crystal; space group; functional; result
Rh4GeAs3; Pm; r2SCAN meta-GGA; "nearest neighbours (Rh–As) 2.42 Å; nearest neighbours (Rh–Ge) 2.44 Å"
V3Rh2Pt; Imma; r2SCAN meta-GGA; calculated band gap 0.00 eV
BaGaUO5; C2/c; HSE06 hybrid DFT; sizes of the largest moments within atomic spheres (U) 0.87 μB
Mg3Al11; Immm; r2SCAN meta-GGA; "interband ε2 (3 eV) 8.6; interband ε2 (5 eV) 1.7"